Calculated properties

Calculations on perovskite SrTaNO$_2$ (+3% isotropic strain within the (100) plane) with HSE06+D3(BJ) yield a theoretical smallest direct gap of 2.004 eV. In experiments on unstrained SrTaNO2 (perovskite, I4/mcm), the optical gap is 2.1 eV (powder, 298 K, diffuse reflectance onset).